Computed values

According to PBEsol on r2SCAN+rVV10 geometries, an unsupported 6-cation-layer (001) slab cleaved from ferroelectric o-HfO2 (Pca21) (polar axis along c, 1×2 supercell, positive face with 2 added OH⁻ and negative face with 2 added H⁺, 1 substitutional Y on Hf and 1 interstitial H per 52 Å² cell, dopants in the outermost cation plane on the negative side) (remark: the same calculation in r2SCAN+rVV10 missed its lab check; includes a rearrangement of a face with the dopants in the middle) has a segregation energy relative to the middle of the film (negative = favorable) of -1.306 eV per Y. At the PBEsol on r2SCAN+rVV10 geometries level, a free-standing GeO2(110) thin film (rutile, P42/mnm, 6 cation layers) (2 × 1 lateral supercell, no passivation, Y_Ge ×2 and V_O ×1 per 36 Å² cell, dopants in the outermost cation plane) (remark: the same calculation in r2SCAN+rVV10 missed its lab check) shows a segregation energy relative to the middle of the film (negative = favorable) of -1.157 eV per Y. According to PBEsol on r2SCAN+rVV10 geometries, a free-standing (-111) slab of monoclinic (P21/c) Hf0.5Zr0.5O2 with 6 cation layers (Hf and Zr in alternate planes, 2×1 cell, bare, doped with 2 Y for Hf and 1 O vacancy per 88 Å² cell, dopants in the outermost cation layer) (remark: the same calculation in r2SCAN+rVV10 missed its lab check) has a segregation energy relative to the middle of the film (negative = favorable) of -1.095 eV per Y. At the PBEsol on r2SCAN+rVV10 geometries level, a freestanding anatase-phase (I41/amd) TiO2 nanosheet with (101) faces and 6 cation layers (2 Y_Ti and 1 V_O in a bare 2×1 cell of 39 Å², dopants in the first subsurface cation layer) (remark: the same calculation in r2SCAN+rVV10 missed its lab check) shows a segregation energy relative to the middle of the film (negative = favorable) of -0.172 eV per Y.